SrUO3 (Pnma): theory against experiment

### Density
| source | value | notes |
|---|---|---|
| r2SCAN | 7.72 g/cm³ | calculated |
| r2SCAN+U | 7.69 g/cm³ | calculated |
| experiment | 7.78 g/cm³ | perovskite, from unit-cell volume |

### Formation energy
| source | value | notes |
|---|---|---|
| r2SCAN+U | -3.447 eV/atom | calculated |
| r2SCAN | -3.417 eV/atom | calculated |
| experiment | -1672.6 kJ/mol, or -3.4671 eV/atom | formation enthalpy, 298.15 K |